First-principles data

At the LAK on r2SCAN geometries level, an O atom (bonded to 2 In and 1 Zn at 1.94 to 2.07 Å) in amorphous InGaZnO4 of low density (4.75 g/cm³) (defect-free, quenched sample 5) (remark: such values missed their lab check; a learned potential made the glass; the sign means little, as η is near 1) shows an electric quadrupole coupling constant C_Q of the O-17 nucleus of -5.17 MHz. At the HSE06 on r2SCAN geometries level, an O atom (bonded to 2 In, 1 Ga and 1 Zn at 1.99 to 2.29 Å) in amorphous InGaZnO_x (In/Ga/Zn molar ratio 2/1/1) (melt-quench model no. 2, without defects) (remark: such values missed their lab check; a learned potential made the glass) shows an electric quadrupole coupling constant C_Q of the O-17 nucleus of 2.83 MHz. At the HSE06 on r2SCAN geometries level, an O atom (bonded to 2 In and 2 Zn; to 1 In, 1 Ga and 1 Zn without the defect; 2.91 Å from the defect) at interstitial H (charge -1; as a hydroxyl; nearest metals Zn at 2.3 Å, Zn at 2.4 Å, Ga at 2.5 Å, Ga at 2.6 Å and In at 2.6 Å) in amorphous InGaZnO_x (In/Ga/Zn molar ratio 3/1/1) (remark: such values missed their lab check; a learned potential made the glass; it may ionize in a larger cell; metals trap two of the electrons, and in HSE06 such forms are almost never as stable as charge +1) shows an electric quadrupole coupling constant C_Q of the O-17 nucleus of -3.63 MHz. At the r2SCAN with semicore states level, an O atom (bonded to 4 Zn at 1.92 to 2.02 Å) in amorphous In-Zn-O with In:Zn = 1:3 (melt-quench model no. 1, without defects) (remark: such values missed their lab check; a learned potential made the glass) shows an electric quadrupole coupling constant C_Q of the O-17 nucleus of 2.09 MHz. According to LAK on r2SCAN geometries, an O atom (bonded to 3 Ga; 2.71 Å from the defect) at an O vacancy (charge 0; the missing O was bonded to 3 Ga; nearest metals Ga at 1.5 Å, Ga at 1.7 Å, Ga at 2.7 Å, Zn at 3.1 Å and Zn at 3.2 Å) in amorphous Ga-Zn-O with Ga:Zn = 1:1 (remark: such values missed their lab check; a learned potential made the glass) has an electric quadrupole coupling constant C_Q of the O-17 nucleus of 4.35 MHz. According to HSE06 on r2SCAN geometries, an O atom (bonded to 3 Ga; 2.79 Å from the defect) at an O vacancy holding one H (charge +1; as H on metal; the missing O was bonded to 3 Ga; nearest metals Ga at 1.7 Å, Ga at 1.8 Å, Ga at 2.2 Å, Ga at 3.5 Å and Ga at 3.5 Å) in amorphous Ga-Zn-O with Ga:Zn = 5:1 (remark: such values missed their lab check; a learned potential made the glass) has an electric quadrupole coupling constant C_Q of the O-17 nucleus of 5.13 MHz. According to LAK on r2SCAN geometries, an O atom (bonded to 4 In at 2.11 to 2.30 Å) (the higher in coupling of 2 such) in amorphous InGaZnO_x (In/Ga/Zn molar ratio 10/1/1) (melt-quench model no. 3, without defects) (remark: such values missed their lab check; a learned potential made the glass) has an electric quadrupole coupling constant C_Q of the O-17 nucleus of 2.11 MHz. According to r2SCAN with semicore states, an O atom (bonded to 3 Ga at 1.78 to 1.94 Å) in amorphous-phase Ga$_{2}$O$_{3}$ (melt-quench model no. 3, without defects) (remark: such values missed their lab check; a learned potential made the glass) has an electric quadrupole coupling constant C_Q of the O-17 nucleus of 6.15 MHz.